With HSE06 hybrid DFT, we obtain for orthorhombic Na2PtSe2 (space group Cmc2_1) (-1.2% uniaxial strain along [010]) a computed lowest direct band-gap energy E_dir of 2.405 eV, a strain energy per atom of 0.338 meV/atom and a uniaxial stress σ (positive in tension) of -0.406 GPa.
With PET-MAD-S 1.6+D3(BJ) (machine-learned potential), we obtain for tetragonal AgCl4In (space group I-4) a formation energy from the elements of -1.11 eV/atom.
Calculations on LaAg2Au2In (space group Imm2) with MACE-MPA-0 (machine-learned potential) yield a Debye temperature from elastic constants of 155.6 K.
With rVV10, we obtain for monoclinic ordered Sn0.25Ge0.75S2 (space group C2/m) (remark: doubtful) a direction-averaged hole mass m_h (harmonic mean) of 0.885 m₀.